{"formula": "NiSeS", "sg": "P213", "xc": "DFT-r2SCAN", "electron effective mass [electron masses]": 2.20}
{"formula": "MoUBa2O6", "sg": "Fm-3m", "xc": "r²SCAN+U shifted to the HSE06 gap", "refractive index at long wavelengths": 2.25, "electronic permittivity": 5.05, "refractive index at 589 nm": 2.40, "onset of direct absorption at 1 per μm [eV]": 2.53, "calculated onset above band gap [eV]": 0.45, "onset of direct absorption at 10 per μm [eV]": 2.97}
{"formula": "Pd8Sb3", "sg": "R-3c", "case": "121Sb Mössbauer spectrum", "xc": "DFT-r2SCAN", "mean isomer shift against InSb [mm/s]": 1.95}
{"formula": "ErS2", "sg": "P4/nmm", "xc": "DFT-r2SCAN", "remark": "metallic, and in good metals electrons carry most of the heat", "bulk over shear modulus": 2.05, "longitudinal sound speed [km/s]": 5.02, "transverse sound speed [km/s]": 2.73, "mean sound speed [km/s]": 3.04, "Debye temperature [K]": 339, "minimum lattice thermal conductivity [W/(m K)]": 0.81}
{"formula": "PuCaLiF8", "sg": "C2", "xc": "DFT-r2SCAN", "nearest neighbours (Li–F) [Å]": 1.99, "nearest neighbours (Pu–F) [Å]": 2.11, "nearest neighbours (Ca–F) [Å]": 2.28}
{"formula": "α-BeI2", "sg": "Ibam", "xc": "r²SCAN shifted to the HSE06 gap + spin-orbit coupling", "onset of direct absorption at 1 per μm [eV]": 4.95, "calculated onset above band gap [eV]": 0.51, "onset of direct absorption at 10 per μm [eV]": 5.53, "direct absorption at 589 nm [per μm]": 0.00, "efficiency of an ideal solar cell 0.5 μm thick by direct absorption [%]": 0.0}
{"formula": "Pu3Cs2O6", "sg": "C2/m", "xc": "r²SCAN+U", "magnetic moment [μB per atom]": 1.27}
{"formula": "Rb2AuInBr6", "sg": "P1", "xc": "r²SCAN+rVV10", "mean Bader charge (Rb) [e]": 0.87, "mean Bader charge (Au) [e]": 0.17, "mean Bader charge (In) [e]": 1.49, "mean Bader charge (Br) [e]": -0.57}
{"formula": "AgMg11Ba", "sg": "C2/m", "xc": "DFT-r2SCAN", "interband ε2 (3 eV)": 4.8, "interband ε2 (5 eV)": 1.2}
{"formula": "HfTi4Mn5", "sg": "P4/mmm", "xc": "DFT-r2SCAN", "states at the Fermi level [per eV per atom]": 0.95}
{"formula": "SnIrRhZr", "sg": "F-43m", "xc": "DFT-r2SCAN", "sizes of spin moments (with spin-orbit coupling, Rh) [μB]": 0.48}
{"formula": "Ti3Mn5Ca7SrO22", "sg": "P1", "xc": "r²SCAN+U", "electron density of states mass [m_e]": 1.1, "effective density of conduction states at 300 K [per cm³]": 2.7e+19, "distance to the next conduction band of its spin [eV]": 0.34, "distance to the conduction bottom of the other spin [eV]": 1.06, "hole mass [m_e]": 3.3, "hole density of states mass [m_e]": 2.0}
{"formula": "RuP4", "sg": "C2/c", "xc": "r²SCAN shifted to the HSE06 gap", "calculated onset above band gap [eV]": 0.26, "onset of direct absorption at 10 per μm [eV]": 2.01, "direct absorption at 589 nm [per μm]": 14, "efficiency of an ideal solar cell 0.5 μm thick by direct absorption [%]": 23.1}
{"formula": "LuEuF5", "sg": "C2/c", "xc": "DFT-r2SCAN", "electron density of states mass [m_e]": 0.36, "effective density of conduction states at 300 K [per cm³]": 5.5e+18, "distance to the next conduction band of its spin [eV]": 0.91, "distance to the conduction bottom of the other spin [eV]": 0.26, "hole density of states mass [m_e]": 44, "effective density of valence states at 300 K [per cm³]": 7.4e+21}
{"formula": "Cs2GeI2Cl4", "sg": "I4/mmm", "xc": "r²SCAN+rVV10", "quadrupole coupling size (Ge) [MHz]": 8.29, "highest NQR line (Ge) [MHz]": 1.38, "field gradient Vzz (I) [×10²¹ V/m²]": 67.1, "field gradient's asymmetry (I)": 0.00, "quadrupole coupling size (I) [MHz]": 1117, "highest NQR line (I) [MHz]": 335}
{"formula": "La2Cu4InGa3", "sg": "P-4m2", "xc": "DFT-r2SCAN", "absorption of a small sphere in water (400 to 700 nm) [μm²/μm³]": 23, "absorption of a small sphere in water (700 to 1350 nm) [μm²/μm³]": 5.8}